Calculated properties

1. RuCp2 adsorbed on AlN(0001), with three F for every four top Al atoms, coverage 1.00 per nm², intact: RPBE-D3//r2SCAN+rVV10 (remark: not checked against measurements; the slab has an unscreened polarization field; a bond of the surface opens) adsorbate binding energy Eb (more negative = stronger binding) -1.67 eV
2. SiHCl3 on θ-TaN(0001) with a full NH layer in place of the next N layer, coverage 1.12 per nm², intact: rev-vdW-DF2 (remark: not checked against measurements; an idealized termination) adsorbate binding energy Eb (more negative = stronger binding) -0.34 eV
3. acetic acid adsorbed on fluorinated α-Al2O3(1-102), with 8.2 terminal F and 8.2 bridging F per nm², coverage 0.82 per nm², intact: rev-vdW-DF2//r2SCAN+rVV10 (remark: not checked against measurements; the surface is metastable, as it has a lower form; a bond of the surface opens) adsorbate binding energy Eb (more negative = stronger binding) -2.21 eV
4. Ta(NMe2)5 adsorbed on hydroxylated wurtzite ZnO(0001), with 5.6 bridging OH per nm², coverage 0.92 per nm², intact: rev-vdW-DF2//r2SCAN+rVV10 (remark: not checked against measurements; the slab has an unscreened polarization field; a bond of the surface opens) adsorbate binding energy Eb (more negative = stronger binding) -1.71 eV